diffusion of the pair of substitutional As and a vacancy on Si sites along the (011) twin boundary in MnP-type NiSi by DFT-r2SCAN (remark: not checked against measurements) → energy of the defect at the boundary minus that of the same defect in bulk NiSi -0.25 eV